compound	symmetry	method	density of states within about 0.4 eV of the Fermi level [states/eV per atom]	highest zone-centre vibration of the computed cell [cm⁻¹]	energy of mixing from CuGe2As3 and CuGe2Sb3 in the Imm2 structure [meV/atom]
Cu2Ge4Sb5As	Cm	r2SCAN	0.138	248.2	0.535